Calculated properties

According to DFT-r2SCAN, a (02-21)-oriented surface of Bi<sub>3</sub>HfIr<sub>4</sub>O<sub>14</sub> in R-3m, No. 166 has a surface formation energy of 1.20 J/m^2.
At the DFT-r2SCAN level, a (11-23)-oriented surface of La<sub>3</sub>ScO<sub>6</sub> in R-3, No. 148 shows a surface formation energy of 0.99 J/m^2.
According to r2SCAN+rVV10, the (10-10) surface of WO3 in P63 has a surface formation energy of 0.75 J/m^2.
At the r2SCAN+rVV10 level, a (110)-oriented surface of LiAsSe<sub>2</sub> in Cc, No. 9 shows a surface formation energy of 0.31 J/m^2.
At the r2SCAN+rVV10 level, a (110)-oriented surface of Ca<sub>2</sub>CdO<sub>3</sub> in I4/mmm, No. 139 shows a surface formation energy of 0.93 J/m^2.
At the DFT-r2SCAN level, a (001)-oriented surface of TaPtCu in Pnma, No. 62 shows a surface formation energy of 2.15 J/m^2.
At the DFT-r2SCAN level, the (111) surface of BeSnP2 in I-42d (remark: may be polar) shows a surface formation energy of 1.12 J/m^2.
According to r2SCAN+rVV10, a (001)-oriented surface of NaLiHgGe in P2<sub>1</sub>/m, No. 11 has a surface formation energy of 0.48 J/m^2.
At the r2SCAN+D4 level, a (211)-oriented surface of As<sub>2</sub>Te<sub>3</sub> (arsenic(III) telluride) in Ia-3, No. 206 shows a surface formation energy of 0.27 J/m^2.
According to DFT-r2SCAN, a (102)-oriented surface of Co<sub>2</sub>ZnSi in P4/mmm, No. 123 has a surface formation energy of 1.98 J/m^2.
At the DFT-r2SCAN level, a (210)-oriented surface of Co<sub>2</sub>CuGa<sub>4</sub> in P4/mmm, No. 123 shows a surface formation energy of 1.36 J/m^2.
According to DFT-r2SCAN, a (101)-oriented surface of chalcopyrite-type NaPN<sub>2</sub> (remark: may be polar) has a surface formation energy of 1.99 J/m^2.
At the DFT-r2SCAN level, a (001)-oriented surface of LiCN (lithium cyanide) in Cmcm, No. 63 shows a surface formation energy of 0.53 J/m^2.
According to DFT-r2SCAN, a (001)-oriented surface of NbPO<sub>5</sub> (niobium oxide phosphate) in P4<sub>2</sub>/m, No. 84 (remark: may be polar) has a surface formation energy of 1.26 J/m^2.
At the DFT-r2SCAN level, the (114) surface of MnTh2N4 in I4/mmm shows a surface formation energy of 1.69 J/m^2.
According to DFT-r2SCAN, a (010)-oriented surface of ZnGa<sub>2</sub>Sb<sub>2</sub>Te in Imm2, No. 44 has a surface formation energy of 0.39 J/m^2.
According to DFT-r2SCAN, a (10-11)-oriented surface of BiPaO<sub>4</sub> in R-3m, No. 166 has a surface formation energy of 0.78 J/m^2.
At the r2SCAN+rVV10 level, the (010) surface of AgMo2AsS3 in Pm shows a surface formation energy of 1.31 J/m^2.
According to r2SCAN+D4, a (011)-oriented surface of TeO<sub>2</sub> (tellurium(IV) oxide) in P2<sub>1</sub>/m, No. 11 has a surface formation energy of 0.27 J/m^2.
At the DFT-r2SCAN level, a (11-23)-oriented surface of Li<sub>2</sub>NbO<sub>3</sub> in R-3c, No. 167 shows a surface formation energy of 0.92 J/m^2.
At the DFT-r2SCAN level, the (001) surface of MgNiTi4N6 in P21/m shows a surface formation energy of 1.47 J/m^2.
According to r2SCAN+rVV10, the (110) surface of Co4Pd in I4/m has a surface formation energy of 2.57 J/m^2.
According to DFT-r2SCAN, a (01-12)-oriented surface of BiTiOsO<sub>6</sub> in R3, No. 146 (remark: may be polar) has a surface formation energy of 0.85 J/m^2.
At the DFT-r2SCAN level, a (110)-oriented surface of chalcopyrite copper aluminum telluride shows a surface formation energy of 0.39 J/m^2.